Calculated properties

We ran r2SCAN on an Al atom occupying a Ge lattice site (Al_Ge) (site 2 of 2) in SnGe2N4 (space group No. 11) (site fraction 1/8) and found that its cell parameter a is 8.296 Å, its cell parameter along the b axis is 3.186 Å, its lattice constant c is 8.347 Å, its average nearest-neighbor distance at the 4-coordinate dopant site is 1.863 Å and its volume change per atom is 0.323 %. We ran revPBE on a neutral Ti-on-Hf antisite in HfTiC2 (space group R-3m) (28-atom cell, from the pure elements) (remark: doubtful: it includes the strain energy of another functional's geometry) and found that its formation energy is -0.18 eV. We ran WC on the (001) surface plane of Ba2SnO4 (space group No. 139) (film thickness 20.2 Å) and found that its VBM depth below vacuum is 3.45 eV. We ran PBE+D3(BJ) on BiVC2 (space group No. 156) and found that its cell parameter a is 3.464 Å, its lattice constant c is 11.79 Å, its ρ is 7.695 g/cm³, its mean NN distance is 2.103 Å and its mean interlayer distance is 11.79 Å. We ran PBEsol on a neutral Ge vacancy in B20 CoGe (space group P213) (32-atom cell, Ge-rich) and found that its formation energy is 2.06 eV. We ran rVV10 on a neutral W antisite on the Mo site (W_Mo) in WMoSe2Te2 (space group No. 187) (24-site supercell) and found that its mean outward NN displacement Δr around the defect is 0.004 Å and its maximum displacement of a host atom from its unrelaxed position is 0.004 Å. When the (010) surface plane of FeNbO4 (space group No. 65) (film thickness 13.4 Å) is calculated with PBEsol (remark: not the ground state), the mean NN distance is 1.945 Å, the film thickness measured between the outermost atomic centers is 12.79 Å and the minimum interatomic distance is 1.910 Å. We ran LDA on orthorhombic PdS2 and found that its D(E) averaged from about 0.4 eV below to about 0.4 eV above EF is 0.224 states/eV per atom.